First-principles data

crystal & symmetry & case & measured & method & remark & result \\
\hline
Fe4CoIn2 & R-3m & -1.5% uniaxial strain along [0001] & - & DFT (PBEsol) & - & DOS near EF (about ±0.2 eV) 0.649 states/eV per atom; spin polarisation in the vicinity of the Fermi level -19.92 %; largest local spin magnetic moment μ_spin 2.426 μB; strain-induced change in total energy 2.233 meV atom⁻¹; uniaxial stress σ (positive in tension) -3.603 GPa \\
YNi4GaAl2 & R-3m, No. 166 & - & - & DFT-LDA & - & DOS near EF (about ±0.2 eV) 0.421 states/eV per atom \\
Sb4SSe5 & C2/m & -3.6% biaxial strain in the (001) plane, other dimensions held & - & MS1 & - & DOS near EF (about ±0.2 eV) 0.151 states/eV per atom \\
BaLaTi2N5 & P4/mmm, No. 123 & +1% uniaxial strain along [001] & - & r2SCAN meta-GGA & - & DOS near EF (about ±0.2 eV) 0.576 states/eV per atom; strain-induced change in total energy 0.805 meV atom⁻¹; uniaxial stress σ (positive in tension) 1.920 GPa \\
Y2O & P-3m1, No. 164 & on the lattice of Sc2O & - & HSE06 hybrid DFT & - & DOS near EF (about ±0.2 eV) 0.452 states/eV per atom; Fermi-surface average of vF 3.337 10⁵ m/s \\
NiPt4Al5 & P3m1, No. 156 & - & - & DFT-LDA & - & DOS near EF (about ±0.2 eV) 0.411 states/eV per atom \\
In3As2Sb & P-3m1 & - & - & WC & - & DOS near EF (about ±0.2 eV) 0.489 states/eV per atom \\
Ti4RuZn & P4/mmm, No. 123 & - & - & WC & - & DOS near EF (about ±0.2 eV) 0.726 states/eV per atom \\
VPt3 & Pmmn & - & - & r2SCAN meta-GGA & - & DOS near EF (about ±0.2 eV) 0.822 states/eV per atom; polycrystalline shear modulus in the Voigt-Reuss-Hill approximation 83.19 GPa; isotropic Young's modulus in the Voigt–Reuss–Hill (VRH) scheme 226.5 GPa; relative energy vs. the Pm-3m polymorph 29.65 meV atom⁻¹; Voigt-Reuss-Hill Poisson ratio ν_VRH 0.361; polycrystalline longitudinal elastic wave velocity vl 4.602 km s⁻¹ \\
Ni2AuSn4 & R-3m, No. 166 & at 8 GPa & - & N12 & - & DOS near EF (about ±0.2 eV) 0.341 states/eV per atom \\
PtZrSe3Te & Pm, No. 6 & -1.5% uniaxial strain along [001] & - & r²SCAN+rVV10 & - & DOS near EF (about ±0.2 eV) 0.115 states/eV per atom; strain-induced change in total energy 1.456 meV atom⁻¹; uniaxial stress σ (positive in tension) -1.264 GPa \\
B20 MnSi & - & - & ordered moment = 0.4 μB (B20, for Mn, approximate, helical ordered state) & v2-sregTM & - & DOS near EF (about ±0.2 eV) 0.452 states/eV per atom; spin polarisation in the vicinity of the Fermi level -81.28 %; largest local spin magnetic moment μ_spin 1.063 μB \\
Nb5Se2 & I4/mmm, No. 139 & - & - & HSE12 & - & DOS near EF (about ±0.2 eV) 0.470 states/eV per atom \\
ScTiCoIn & P4mm, No. 99 & - & - & DFT (PBEsol) & - & DOS near EF (about ±0.2 eV) 1.084 states/eV per atom; Fermi-surface average of vF 2.211 10⁵ m/s \\
HfCrIr6 & P4/mmm & - & - & DFT (PBEsol) & - & DOS near EF (about ±0.2 eV) 0.624 states/eV per atom; spin polarisation in the vicinity of the Fermi level 25.02 %; largest local spin magnetic moment μ_spin 0.904 μB; magnetocrystalline anisotropy energy E_MCA (positive favors an easy axis) -0.005 meV atom⁻¹; magneto-crystalline anisotropy energy (MAE) per volume (positive values favour an easy axis) -0.058 MJ/m³; mL (most magnetic element) 0.035 μB \\
Ta2Zn & Fmmm, No. 69 & - & - & DFT (PBEsol) & - & DOS near EF (about ±0.2 eV) 0.789 states/eV per atom; Fermi-surface average of vF 4.535 10⁵ m/s \\
Co3CuNi2 & P3m1, No. 156 & on the lattice of Co3PtNi2 & - & N12 & - & DOS near EF (about ±0.2 eV) 1.140 states/eV per atom; spin polarisation in the vicinity of the Fermi level -72.34 %; largest local spin magnetic moment μ_spin 1.639 μB \\
SrHg2InBi & C2/m & - & - & r2SCAN meta-GGA & doubtful & DOS near EF (about ±0.2 eV) 0.195 states/eV per atom \\
Mn3Co5 & Pmm2, No. 25 & +4.5% biaxial strain in the (001) plane & - & r2SCAN meta-GGA & - & DOS near EF (about ±0.2 eV) 0.857 states/eV per atom; spin polarisation in the vicinity of the Fermi level -17.96 %; largest local spin magnetic moment μ_spin 3.294 μB \\
Hf2NbGa2 & P4/mbm, No. 127 & on the lattice of Ta2NbGa2 & - & LAK & - & DOS near EF (about ±0.2 eV) 0.680 states/eV per atom \\
Cd6LaSc & P4/mmm, No. 123 & -0.8% biaxial strain in the (001) plane & - & r2SCAN meta-GGA & - & DOS near EF (about ±0.2 eV) 0.357 states/eV per atom; strain-induced change in total energy 0.329 meV atom⁻¹; half-trace of the in-plane stress tensor (compression negative) -0.441 GPa \\
Cr2Pd2AgAu3 & Fmmm, No. 69 & - & - & DFT-LDA & - & DOS near EF (about ±0.2 eV) 0.572 states/eV per atom; spin polarisation in the vicinity of the Fermi level 78.71 %; largest local spin magnetic moment μ_spin 3.571 μB \\
AuSi4Sb2 & C2/m, No. 12 & - & - & DFT (PBEsol) & - & DOS near EF (about ±0.2 eV) 0.349 states/eV per atom \\
CoPt4Zn & P4/mmm & - & - & rVV10 & - & DOS near EF (about ±0.2 eV) 0.782 states/eV per atom; spin polarisation in the vicinity of the Fermi level -41.07 %; polycrystalline shear modulus in the Voigt-Reuss-Hill approximation 74.70 GPa; isotropic Young's modulus in the Voigt–Reuss–Hill (VRH) scheme 199.5 GPa; C11 351.1 GPa; C12 104.1 GPa \\
ThCr2Si2-type NpCo2Si2 & - & - & - & DFT-LDA & not the ground state & DOS near EF (about ±0.2 eV) 1.946 states/eV per atom; spin polarisation in the vicinity of the Fermi level 67.90 %; largest local spin magnetic moment μ_spin 3.038 μB \\
Nb6V & R-3 & +1.5% biaxial strain in the (0001) plane & - & OFR2 & - & DOS near EF (about ±0.2 eV) 1.555 states/eV per atom \\
Cr3Si-type Mo3Al & - & -1% uniaxial strain along [111] & - & r2SCAN meta-GGA & - & DOS near EF (about ±0.2 eV) 0.440 states/eV per atom; strain-induced change in total energy 1.455 meV atom⁻¹; uniaxial stress σ (positive in tension) -2.931 GPa \\
ZrRuCoAl & F-43m, No. 216 & - & - & r²SCAN+SOC & - & DOS near EF (about ±0.2 eV) 0.086 states/eV per atom \\
SrWPO2 & P4/mmm, No. 123 & at 4 GPa & - & mBEEF & - & DOS near EF (about ±0.2 eV) 0.245 states/eV per atom \\
2H-TaS2 & - & -0.5% biaxial strain in the (0001) plane & - & rVV10 & - & DOS near EF (about ±0.2 eV) 0.813 states/eV per atom; strain-induced change in total energy 0.717 meV atom⁻¹; half-trace of the in-plane stress tensor (compression negative) -1.282 GPa \\
SrCaIrGaO6 & Cm, No. 8 & +1% uniaxial strain along [001] & - & DFT (PBEsol) & doubtful: two programs disagree under PBEsol & DOS near EF (about ±0.2 eV) 0.520 states/eV per atom; spin polarisation in the vicinity of the Fermi level -34.16 % \\
ZrPtAl & P-62m, No. 189 & -3% uniaxial strain along [1-100], other dimensions held & - & r2SCAN meta-GGA & doubtful: the average over energy may be far from the value at the Fermi level itself, and can even change the other way & DOS near EF (about ±0.2 eV) 0.607 states/eV per atom \\